Simulation summary

Crystal & Symmetry & Theory & Result \\
\hline
trigonal Ta$_{3}$Fe$_{8}$Al & P3m1 & r2SCAN & J$_{s}$ 1.16 T; spin polarization P at the Fermi energy 20 % \\
monoclinic Mn$_{2}$Ga$_{4}$O$_{9}$ & C2/c & r²SCAN+U & m$_{e}$* at 25° from [101] 12 m_e; effective mass of electrons along the crystallographic b axis 14 m_e; m$_{e}$* along [10$\bar{1}$] 18 m_e \\
orthorhombic BaCuTe$_{2}$O$_{7}$ & Ama2 & HSE06 & theoretical lowest direct bandgap 3.75 eV; bandgap calculated with spin–orbit coupling (SOC) 3.64 eV \\
tetragonal SmAsO$_{4}$ & I4$_{1}$/a & r2SCAN & electron eff. mass (ab plane) 0.51 m_e; electron effective mass along the c axis 0.58 m_e \\
monoclinic Rh$_{4}$GeAs$_{3}$ & Pm & r2SCAN & elastic stiffness constant C$_{44}$ 86.9 GPa; elastic stiffness constant C$_{55}$ 90.2 GPa; elastic stiffness constant C$_{66}$ 81.6 GPa; elastic stiffness constant C$_{15}$ -0.8 GPa; elastic stiffness constant C$_{25}$ -0.5 GPa; elastic stiffness constant C$_{35}$ 3.7 GPa \\
tetragonal La$_{2}$Ir$_{3}$AgSn$_{4}$ & P$\bar{4}$m2 & r2SCAN & Bader partial charge averaged over La sites 1.63 e; Bader partial charge averaged over Ir sites -1.45 e; Bader partial charge averaged over Ag sites -0.34 e; Bader partial charge averaged over Sn sites 0.36 e \\
monoclinic ZnMnP$_{2}$O$_{7}$ & P2$_{1}$/c & r²SCAN+U & elastic stiffness constant C$_{46}$ -13.5 GPa \\
C16H22Fe3N2O20P4 & P-1 & HSE06 & theoretical lowest direct bandgap 1.33 eV \\
rhombohedral Ba$_{8}$AsP$_{3}$Br$_{4}$ & R$\bar{3}$m & r²SCAN+rVV10 & ΔE(VB1–VB2) 0.00 eV \\
tetragonal CaLaN & P4/nmm & r²SCAN+rVV10 & crystal density 4.34 g/cc \\
monoclinic Tl$_{5}$Br$_{2}$F$_{3}$ & C2/m & r²SCAN+rVV10 & electron effective mass m$_{n}$* (density of states) 1.1 m_e; effective conduction band density of states (300 K) 3e+19 cm⁻³; spacing of the two lowest CBs 0.39 eV; effective mass (holes) 1.0 m_e; valence-band density-of-states effective mass 2.2 m_e; effective density of states in the valence band at 300 K 8e+19 cm⁻³ \\
tetragonal Y$_{2}$NiRh$_{4}$P$_{3}$ & P$\bar{4}$m2 & r2SCAN & DOS at the Fermi level 0.53 per eV per atom \\